| Crystal | Symmetry | Case | Functional | Remark | Result |
|---|---|---|---|---|---|
| gas-phase insertion MoH2Cp2 + SiCl2 → MoH(SiHCl2)Cp2 | - | - | transition-state theory with Eckart tunneling on PW6B95-D3(BJ)//ωB97X-D3(BJ) | the same calculation in ωB97M-V missed its lab check on rates; part of the path wasn't followed, so the barrier may be higher; may be far slower at low pressure | log10 of the rate constant in cm³ molecule⁻¹ s⁻¹ (100 °C, high-pressure limit) -16.1; log10 of the rate constant in cm³ molecule⁻¹ s⁻¹ (200 °C, high-pressure limit) -15.8; log10 of the rate constant in cm³ molecule⁻¹ s⁻¹ (300 °C, high-pressure limit) -15.6; log10 of the rate constant in cm³ molecule⁻¹ s⁻¹ (400 °C, high-pressure limit) -15.5 |
| rutile TiO2 with 1 Al for Ti and 1 Ta for Ti in 8 formula units | - | lowest arrangement found, (101) film clamped to the lattice of RuO2, space group P1, the ideal rutile cell's axes | DFT-LDA | not checked against measurements; for one orientation of the dopants | lattice constant a 4.576 Å; lattice constant b 4.430 Å; lattice constant c 2.940 Å; volume per formula unit 29.79 Å³; largest deviation of a cell angle from 90° 1.0 degrees |
| pristine NiAl (110) facet | - | Cl atom (in Cl3Ge; bonded to Ge) of reacted GeCl4 (split into Cl3Ge (on Al and Ni) and Cl (on Al and Ni)), coverage 1.08 per nm² | r2SCAN ΔSCF on r2SCAN+rVV10 geometries | its lab check passed, but had no case like this; other products may be lower | core-level Cl 2p3/2 binding energy (from the Fermi level, calibrated to one measured line) 198.69 eV |
| amorphous Al2O3 with 7.2 F/nm² | - | reaction Al* + 3 F* + H(Me2amd)(g) → Al vacancy + AlF2(Me2amd)(g) + HF(g) (Me2amd = N,N'-dimethylacetamidinate) at a top Al atom (originally bonded to 2 O and 2 F), 1.11 nm² cell | HSE06-D3(BJ)//r2SCAN+rVV10 | r2SCAN+rVV10 missed its lab check on which materials etch; one patch of a glass that a learned potential made; the surface is metastable, as it has a lower form | overall reaction energy per atom removed 2.73 eV |
| ZnSe | F-43m | interstitial hydrogen at a coherent (111) twin boundary, a rotation twin, charge +1 | DFT (r2SCAN) | - | Bader charge of H (on the lowest site in the fault) -0.11 e; distance from H to its nearest atom (on the lowest site in the fault) 1.474 Å; Bader charge of H (far from the fault) -0.11 e; distance from H to its nearest atom (far from the fault) 1.473 Å |
| amorphous InGaZnO4 (cooled at 3 K/ps) | - | Zn atom (bonded to 4 O; 3.89 Å from the defect) at an O vacancy (charge 0; the missing O was bonded to 1 In and 2 Ga; nearest metals Ga at 1.5 Å, Ga at 1.7 Å, In at 2.4 Å, In at 3.2 Å and Ga at 3.6 Å) | DFT (r2SCAN) | such values missed their lab check; a learned potential made the glass | quadrupole coupling C_Q of ⁶⁷Zn 22.2 MHz; field-gradient asymmetry η 0.87 |
| dried amorphous SiO2, with strained, exposed Si and 1.4 free OH per nm² | - | Zr atom (in C9H17N2Zr; bonded to 2 N and 5 C, and to O of the surface) of reacted ZrCp(NMe2)3 (split into C9H17N2Zr (on O) and C2H6N (on Si)), coverage 0.69 per nm² | PBEsol ΔSCF on r2SCAN+rVV10 geometries | not checked against measurements; one small patch, and a learned potential made the glass; the surface is metastable, as it has a lower form; other products may be lower; less sure for a transition metal in a compound | core-level Zr 3d5/2 binding-energy shift (relative to Zr bonded to 3 N and 5 C in gaseous ZrCp(NMe2)3) 0.57 eV |
| beta-Si3N4 | - | complex of a Si-on-N antisite defect and the O interstitial, in its lowest form at each charge | DD-r2SCAN | not checked against measurements | relaxation volume (charge -1, Fermi level at the valence band top) 16.0 Å³; relaxation volume (charge -1, Fermi level at the conduction band bottom) 13.8 Å³; slope of the formation energy with tensile biaxial strain in the (001) plane (charge -1, Fermi level at the valence band top) -311 meV/%; slope of the formation energy with tensile strain under uniaxial stress along [100] (charge -1, Fermi level at the valence band top, minimum over orientations) -113 meV/%; slope of the formation energy with tensile strain under uniaxial stress along [100] (charge -1, Fermi level at the valence band top, maximum over orientations) -75 meV/% |
| gas-phase abstraction Rh(C2H4)2(acac) + OH → Rh(CH3C(O)CHC(CH2)O)(C2H4)2 + H2O | - | acac: acetylacetonate | ωB97M-V//ωB97X-D3(BJ) | this method missed its lab check on transition metals' reaction enthalpies | reaction enthalpy at 298 K -93.8 kJ/mol; Gibbs energy of reaction at 100 °C and 1 bar -96.9 kJ/mol; Gibbs energy of reaction at 200 °C and 1 bar -98.1 kJ/mol; Gibbs energy of reaction at 300 °C and 1 bar -99.4 kJ/mol; Gibbs energy of reaction at 400 °C and 1 bar -100.7 kJ/mol |
| intermediate of the gas-phase oxidative addition Ru(cymene) + H2 → RuH2(cymene) | - | triplet, with both the old and the new bonds; cymene: p-cymene | PBE0-D3(BJ)//ωB97X-D3(BJ) (ωB97X-V for some structures) | not checked against measurements | enthalpy at 298 K relative to the separated reactants -88.5 kJ/mol |
| the gas-phase dissociative ionization e⁻ + AlH(OEt) → Al(OEt)⁺ + H + 2 e⁻ | - | - | CCSD(T)//ωB97X-D3(BJ) | not checked against measurements | thermochemical threshold energy at 0 K 10.08 eV |
| polar orthorhombic Hf0.5Zr0.5O2 with Sn substituting for 6.25% of the cations | - | stress-free, one quasi-random Hf15Zr15Sn2O64 cell, uniform polarization reversal with the polar and spacer layers swapping roles | DFT (r2SCAN) | the same calculation in r2SCAN+rVV10 missed its lab check; another path to the same state is lower; real films switch at far lower fields | intrinsic coercive field from the path's steepest slope (forward) 11.5 MV/cm; intrinsic coercive field from the path's steepest slope (backward) 11.2 MV/cm |